Computed values

LDA predicts that ordered Sn₀.₂₅Ge₀.₃₇₅Si₀.₃₇₅ in P3m1 (at 8 GPa) has a lowest optical phonon at the zone centre (negative if imaginary) of 33.05 cm⁻¹.

PET-OMat-S (machine-learned potential) gives Fe4Co3Pt in Cmmm a lowest optical phonon at the zone centre (negative if imaginary) of 78.14 cm⁻¹.

PBE gives ordered GeS₀.₅Te₀.₅ in Pm (-1.6% biaxial strain in the (001) plane) a lowest optical phonon at the zone centre (negative if imaginary) of 57.62 cm⁻¹.

CHGNet 0.3.0 (machine-learned potential) predicts that 4H-Ge in P63/mmc (+2.25% biaxial strain in the (0001) plane) has a lowest optical phonon at the zone centre (negative if imaginary) of 11.80 cm⁻¹.

MACE-MPA-0 (machine-learned potential) predicts that In3GaPSb3 in Pmm2 has a lowest optical phonon at the zone centre (negative if imaginary) of 41.41 cm⁻¹.

PET-OMat-S (machine-learned potential) predicts that V₄NbC₅ in I4/mmm has a lowest optical phonon at the zone centre (negative if imaginary) of 139.3 cm⁻¹.

PBE gives Ba₂PCl in R3̄m (+3% uniaxial strain along [1-100]) a lowest optical phonon at the zone centre (negative if imaginary) of 67.27 cm⁻¹.

PBE+D3(BJ) predicts that CdHgPCl in Pmm2 (-1.2% biaxial strain in the (010) plane) has a lowest optical phonon at the zone centre (negative if imaginary) of 50.25 cm⁻¹.

PBE+D3(BJ) gives CaCdZn₆S₈ in P4̄2m a lowest optical phonon at the zone centre (negative if imaginary) of 48.56 cm⁻¹.

PET-MAD-S 1.6 (machine-learned potential) gives ordered Ge₀.₂₅Si₀.₇₅ in R3m (+3% biaxial strain in the (0001) plane) a lowest optical phonon at the zone centre (negative if imaginary) of 99.45 cm⁻¹.

PET-OMat-S (machine-learned potential) gives NiCuZn₂ in Pmmm (+2.4% biaxial strain in the (010) plane) a lowest optical phonon at the zone centre (negative if imaginary) of 137.2 cm⁻¹.

PBE gives orthorhombic tridymite (SiO₂) in C222₁ (+2.4% biaxial strain in the (001) plane, other dimensions held) a lowest optical phonon at the zone centre (negative if imaginary) of 39.37 cm⁻¹, a mean electronic relative permittivity of 2.140 and a long-wavelength refractive index (mean over directions) of 1.463. When unstrained SiO2 (amorphous) is measured, the electronic permittivity is 2.25. When unstrained SiO2 (quartz) is measured, the refractive index is 1.544 (at 589 nm, uniaxial crystal).

PBE gives TiNi₂Au in Fm3̄m a lowest optical phonon at the zone centre (negative if imaginary) of 145.2 cm⁻¹.

PBEsol predicts that MoN in P63/mmc has a lowest optical phonon at the zone centre (negative if imaginary) of 116.0 cm⁻¹.

PBE gives ordered PdSe₀.₅Te₀.₅ in P6̄m2 (+1% biaxial strain in the (0001) plane) a lowest optical phonon at the zone centre (negative if imaginary) of 67.78 cm⁻¹.

PBEsol gives NiAs-type NiBi in P63/mmc (+2% uniaxial strain along [0001], other dimensions held) a lowest optical phonon at the zone centre (negative if imaginary) of 93.07 cm⁻¹.

Tersoff (force field) predicts that ordered Ge₀.₇₅Si₀.₂₅ in C2/m (-1% biaxial strain in the (001) plane) has a lowest optical phonon at the zone centre (negative if imaginary) of 113.3 cm⁻¹.

PBE+D3(BJ) predicts that rhombohedral Bi2Se3 in R-3m (at 3 GPa) has a lowest optical phonon at the zone centre (negative if imaginary) of 48.93 cm⁻¹.

PBE+D3(BJ) gives InTe in P63/mmc (+1.5% uniaxial strain along [11-20]) a lowest optical phonon at the zone centre (negative if imaginary) of 16.51 cm⁻¹.

MACE-MPA-0 (machine-learned potential) gives PbCaZr2O6 in P4/mmm a lowest optical phonon at the zone centre (negative if imaginary) of -152.8 cm⁻¹.

PET-MAD-S 1.6 (machine-learned potential) gives K2NaBiF6 in P4/mmm a lowest optical phonon at the zone centre (negative if imaginary) of -61.60 cm⁻¹.

PBEsol gives SrPbTi₂O₆ in P4/mmm (+0.75% biaxial strain in the (001) plane) a lowest optical phonon at the zone centre (negative if imaginary) of -156.6 cm⁻¹.

PET-MAD-S 1.6 (machine-learned potential) predicts that Ti3V2N5 in Immm has a lowest optical phonon at the zone centre (negative if imaginary) of -85.79 cm⁻¹.

PET-OMat-S (machine-learned potential) predicts that GeInSbSe4 in I-4m2 has a lowest optical phonon at the zone centre (negative if imaginary) of -105.9 cm⁻¹.